According to HSE06 hybrid DFT, orthorhombic BaSrLaAlO5 (space group Ima2) has a magnetic moment of 0.00 μB per atom.

According to r2SCAN+rVV10, orthorhombic ordered Cd0.75Zn0.25Te (210) (space group Pmn2_1) has an ionization energy of 5.50 eV.

At the r2SCAN meta-GGA level, triclinic Na2Mo4O13 (space group P-1) shows a compression modulus of 51 GPa.

At the HSE06 hybrid DFT level, monoclinic Ba24IrO(BO2)(BO3)7P7 (space group Cm) shows a calculated band gap in the presence of spin-orbit coupling of 1.15 eV.

According to r2SCAN meta-GGA, tetragonal Ta2Si (101) (space group I4/mcm) has a surface energy γ of 2.78 J/m^2.

According to r2SCAN meta-GGA, tetragonal Ca2HfZr2C3O2 (space group I4/mmm) has a rigidity modulus of 131 GPa and a modulus of elasticity in tension of 312 GPa.

At the r2SCAN meta-GGA level, trigonal Mg6PdHf5Br36 (10-10) (space group P321) shows a surface energy γ of 0.18 J/m^2.

At the r2SCAN meta-GGA level, rhombohedral Ga4V7O16 (0001) (space group R-3m) shows a r2SCAN E_ads(H2, molecular) of -0.13 eV.

According to RPBE, orthorhombic LaNiGe2 (131) (space group Cmcm) (slab: large) has a H adsorption energy (RPBE) of -0.09 eV, a CO adsorption energy (RPBE) of -1.43 eV and a RPBE-calculated ΔE_ads(H) − ΔE_ads(CO) of 1.34 eV.

At the r2SCAN meta-GGA level, tetragonal Ti2Pd9Sb (space group P4/mmm) shows an atomic volume of 15.3 Å^3/atom.

According to HSE06 hybrid DFT, tetragonal SrLa2Cu2O7 (space group I4/mmm) has a calculated E_gap of 1.58 eV.

According to r2SCAN meta-GGA, the (100) surface of Hg2CdSeS2 (space group Imm2) has a surface energy γ of 0.28 J/m^2.

According to r2SCAN meta-GGA, rhombohedral La2MgSiO6 (space group R-3) has a magnetic moment of 0.00 μB per atom.

At the r2SCAN meta-GGA level, La12CuMg5Pt5TaO36 (space group P-1) shows a theoretical density of 7.88 g/cc, an energy above the convex hull of competing phases of 15 meV/atom and a crystal binding energy relative to isolated atoms of 6.10 eV per atom.

At the r2SCAN meta-GGA level, monoclinic Sc2SnS4 (space group P2/m) shows a formation enthalpy of -1.66 eV per atom.

According to r2SCAN meta-GGA, Hf3Zr3W4N6S8Br4F2 (space group R3) has an atomic volume of 19.3 Å^3/atom.